Computed values

[r2SCAN on HSE06 geometries] rutile TiO2 [P42/mnm], Tc on Ti's site, charge +1, spin 1, about C2 symmetry, nucleus: Tc with 6 O at 1.85 to 2.04 Å, part of the defect and with the most spin (remark: not checked against measurements): quadrupole coupling eQVzz/h of ⁹⁹Tc = 27.5 MHz